DFT results

When the dititanium nitride–AlGaN2(10-10) interface is calculated with r²SCAN with HSE06 band edges (remark: this method failed its lab check), the n-type Schottky barrier is 1.78 eV and the p-type Schottky barrier is 2.41 eV. We ran r²SCAN with HSE06 band edges on the Ti3Cu4–aluminum antimonide (110) interface (remark: this method failed its lab check) and found that its n-type Schottky barrier is 0.73 eV and its p-type Schottky barrier is 0.84 eV.